Task: estimate the r²SCAN result for an O atom (bonded to 1 In and 2 Ga; 3.02 Å from the defect) (the lower in shift of 2 such) at interstitial H (charge +1; as a hydroxyl; nearest metals Ga at 2.5 Å, Ga at 2.6 Å, In at 2.6 Å, Ga at 2.9 Å and Zn at 3.1 Å) in amorphous InGaZnO4 (remark: not checked against measurements; a learned potential made the glass; without the cell's charged background, about 0.2 eV higher per unit of positive charge; with the core hole its sign may differ).
Answer: initial-state oxygen 1s core-electron binding energy minus its mean value in the film without defects -0.10 eV and O 1s binding energy shift without final-state effects, relative to the same atom in the absence of the defect -0.01 eV